DFT results

Task: estimate the HSE12+SOC result for Ca2SrTe3(001) surface in #71 (6.8 Å slab).
Answer: calculated smallest direct gap 1.634 eV

Q: What does SG4 give for an isolated sheet of Bi2MgTe4?
A: The ionization potential is 5.03 eV.

Task: estimate the r²SCAN result for Zn4LaMg2(100) surface in #139 (3.5 Å slab).
Answer: surface energy 1.12 J/m²

Task: estimate the rVV10 result for a neutral tellurium interstitial in Hf5Se7Te3 in #8 (cell size N_atoms = 30).
Answer: density of states within about 0.4 eV of the Fermi level 0.167 states/eV per atom

Q: What does GGA-PBEsol give for OsRuSrO6(11-20) surface in #149 (5.3 Å slab)?
A: The calculated band gap is 0.40 eV.

Q: What does HSEsol give for Na2RbCs3As2 in #156 (remark: doubtful)?
A: The hole mass (harmonic mean over directions) is 2.410 m_e.

Q: What does r²SCAN give for a sheet of SnMoSe4 in Cm (2 layers)?
A: The density of states within about 0.2 eV of the Fermi level is 0.363 states/eV per atom.

Task: estimate the HSE result for magnesium on the indium site (8-fold site) in In5Ru4La9 in #139 (1 out of 10).
Answer: density of states within about 0.4 eV of the Fermi level 0.561 states/eV per atom

Q: What does HISS give for ZnCdMg2Se4(100) surface in #121 (8.9 Å slab)?
A: The electron affinity is 5.38 eV.

Task: estimate the GGA-PBEsol result for a neutral indium vacancy defect (site 1 of 2) in Al2In2ScN5 in #8 (30-atom host supercell, chemical potentials taken from the elemental phases).
Answer: defect formation energy 4.09 eV

Q: What does PET-MAD-S 1.6 (machine-learned potential) give for IrBaP(001) surface in #64 (11.5 Å slab)?
A: The surface energy is 1.34 J/m².

Q: What does r²SCAN+rVV10 give for KGeVCl6 in #149?
A: The energy of formation is -1.57 eV per atom.

Task: estimate the r²SCAN result for the (010) surface of Pb3SnS4 in C2/m (4.1 Å film).
Answer: surface energy 0.17 J/m²

Q: What does r²SCAN+SOC give for boron on the carbon site (next to 3 Hf and 3 Ta) in Ta2HfV2C5 in #160 (1 out of 20) (remark: doubtful)?
A: The substitution energy is 0.79 eV.

Task: estimate the MACE-MPA-0 (machine-learned potential) result for a neutral Pd-on-Ga antisite in Pd4Cu3Ga in I4/mmm (32-atom cell, from the pure elements).
Answer: defect formation energy 1.95 eV

Task: estimate the N12 result for the (001) facet of indium orthotantalate (InTaO4) in #12 (13.2 Å slab) (remark: doubtful: it includes the strain energy of another functional's geometry).
Answer: surface energy 1.03 J/m²